Computed values

[SevenNet-l3i5+D3(BJ) (machine-learned potential)] Ag₂CdSiSe₄ in No. 121, -0.5% uniaxial strain parallel to [001]: lowest optical phonon at the zone centre (negative if imaginary) = 19.43 cm⁻¹
[PET-OMat-S (machine-learned potential)] HfSe in No. 109: lowest optical phonon at the zone centre (negative if imaginary) = 105.0 cm⁻¹